Simulation summary

At the LAK on r2SCAN geometries level, a Zn atom (bonded to 4 O; 2.72 Å from the defect) at interstitial H (charge +1; as a hydroxyl; nearest metals In at 2.5 Å, In at 2.7 Å, In at 2.7 Å, Zn at 2.7 Å and Ga at 2.7 Å) in amorphous InGaZnO4 generated with a cooling rate of 3 K/ps (remark: such values missed their lab check; a learned potential made the glass; the sign means little, as η is near 1) shows a ⁶⁷Zn quadrupolar coupling constant C_Q of -15.0 MHz.

At the LAK on r2SCAN geometries level, a Zn atom (bonded to 4 O at 1.92 to 2.07 Å) (the 3rd highest in coupling of 3 such) in amorphous mixed oxide of indium, gallium and zinc in the atomic proportions 2:1:3 (sample 2, generated by quenching, no defect introduced) (remark: such values missed their lab check; a learned potential made the glass) shows a ⁶⁷Zn quadrupolar coupling constant C_Q of 16.2 MHz.